We ran HSEsol on the potassium magnesium aluminum antimonide KMgAlSb2 (No. 119) and found that its atomic volume is 30 A^3/atom.
We ran r2SCAN+rVV10 on cubic Br6Rb2Sn and found that its atomic volume is 33 A^3/atom.
When villiaumite (FNa) is calculated with PET-MAD corrected by r2SCAN, the specific latent heat of fusion is 779 kJ/kg and the magnitude of ΔV_fus/V is 22 %.
When Cs2HgSn intermetallic (No. 152) is calculated with r2SCAN meta-GGA, the atomic volume is 52 A^3/atom.
We ran r2SCAN+rVV10 on the gallium rhenium chloride GaReCl8 (No. 63) (remark: the magnetic order is undecided) and found that its magnetic moment per atom is 0.2 μ_B/atom.
We ran r2SCAN meta-GGA on the silver tin fluoride AgSnF6 (No. 2) and found that its calculated density is 4.86 g/cm³, its energy above the convex hull of competing phases is -33 meV atom⁻¹ and its cohesive energy per atom is 3.60 eV atom⁻¹.
When patronite VS4 (C2/c) is calculated with r2SCAN+rVV10, the formation enthalpy is -0.7 eV atom⁻¹.
When Er2Ir5B4 (Fmmm) is calculated with DFT (PBE) (remark: 4f moments left out), the magnetic moment per atom is 0.0 μ_B/atom.